Computed values

Calculations on the etch reaction AgCl(s) + CF3COOH(g) → Ag(CF3COO)(g) + HCl(g) of AgCl bulk (Fm-3m) with HSE06-D3(BJ)//r2SCAN+rVV10 (remark: only r2SCAN+rVV10 has a lab check's verdict) yield an overall reaction energy, normalized per atom removed of 2.95 eV.